amorphous InGaZnO4, In atom (neighbours O at 2.00, 2.11, 2.17, 2.24 and 2.25 Å; nearest metal Ga at 3.09 Å; 2.81 Å from the defect) at interstitial H (charge +1; as a hydroxyl; nearest metals Zn at 2.4 Å, Ga at 2.5 Å, In at 2.8 Å, In at 2.9 Å and Zn at 2.9 Å); r²SCAN ΔSCF (remark: not checked against measurements; a learned potential made the glass; includes a lasting rearrangement of the glass; without the cell's charged background, about 0.2 eV higher per unit of positive charge); In 3d core-level binding energy shift relative to the In average in the defect-free film 0.22 eV